{"compound": "PtPdCo2Si4", "space_group": "Pm, monoclinic", "method": "LAK", "DOS within ~0.4 eV of E_F [states/eV per atom]": 0.214}
{"compound": "YAl2", "space_group": "Fd-3m, cubic", "system": "substitutional germanium on the aluminum site (Ge_Al), 1/16 substitution", "method": "PBEsol", "DOS within ~0.4 eV of E_F [states/eV per atom]": 0.481}
{"compound": "TiNbAlC", "space_group": "P-3m1, trigonal", "system": "substitutional molybdenum on the titanium site (Mo_Ti), 1/8 substitution", "method": "vdW-DF2", "DOS within ~0.4 eV of E_F [states/eV per atom]": 0.388}
{"compound": "Nb2WMoS8", "space_group": "Pmm2, orthorhombic", "system": "substitutional gallium on the niobium site (Ga_Nb) (site 1 of 2), 1/8 substitution", "method": "r2SCAN", "DOS within ~0.4 eV of E_F [states/eV per atom]": 0.370}
{"compound": "CoNiAl2", "space_group": "P4/mmm, tetragonal", "system": "substitutional ruthenium on the cobalt site (Ru_Co), 1/8 substitution", "method": "PBEsol", "DOS within ~0.4 eV of E_F [states/eV per atom]": 0.513}
{"compound": "Mg3Sn", "space_group": "Cmmm, orthorhombic", "method": "PBE", "DOS within ~0.4 eV of E_F [states/eV per atom]": 0.409, "G_VRH [GPa]": 20.13, "E_Hill [GPa]": 52.00, "highest Γ-point phonon frequency of the simulation cell [cm⁻¹]": 241.9}
{"compound": "Rb2BiAsO6", "space_group": "Fm-3m, cubic", "method": "PBEsol", "DOS within ~0.4 eV of E_F [states/eV per atom]": 0.483, "G_VRH [GPa]": 83.59, "highest Γ-point phonon frequency of the simulation cell [cm⁻¹]": 533.2, "RbBiO3–RbAsO3 mixing energy (Pm-3m endmembers as reference) [meV/atom]": -51.40, "speed of sound (shear waves, polycrystal) [km s⁻¹]": 3.521, "Debye temperature (elastic) [K]": 480.2}
{"compound": "TiWAl6", "space_group": "C2/m", "system": "In substituting for Al (next to 8 Al, 2 Ti and 2 W), 1 in 18", "method": "AM05", "DOS within ~0.4 eV of E_F [states/eV per atom]": 0.322}
{"compound": "HfWO4", "space_group": "F222, orthorhombic", "method": "PBEsol", "DOS within ~0.4 eV of E_F [states/eV per atom]": 0.455}
{"compound": "1T-TiSe2", "space_group": "P-3m1", "system": "As substituting for Se, 12.5% As", "method": "PBE+D3(BJ)", "DOS within ~0.4 eV of E_F [states/eV per atom]": 0.353}
{"compound": "HfZr2Ti3H6", "space_group": "Pm", "method": "vdW-DF-cx", "DOS within ~0.4 eV of E_F [states/eV per atom]": 0.598, "ZrTiH2–HfTiH2 mixing energy (Pm endmembers as reference) [meV/atom]": 1.550}
{"compound": "η-AuSn4", "space_group": "Ccce, orthorhombic", "system": "substitutional platinum on the gold site (Pt_Au), with 25% platinum", "method": "AM05", "DOS within ~0.4 eV of E_F [states/eV per atom]": 0.398}